According to MGGAC, the (110) facet of Ba2Ta2O7 (barium tantalum oxide) [C2/m, no. 12] (12.4 Å film) has a calculated band gap Eg of 4.80 eV.
According to DFT-HSE06, NaAgCd2In2S6 [Pm, no. 6] has a calculated band gap Eg of 1.42 eV.
At the TM level, the (010) surface of Ir2Rh3 [P21/m] (3.8 Å film) shows a calculated band gap Eg of 0.00 eV.
At the DFT-PBEsol level, the niobium sesquioxide(100) surface [C2/c, no. 15] (8.2 Å film) shows a calculated band gap Eg of 0.00 eV.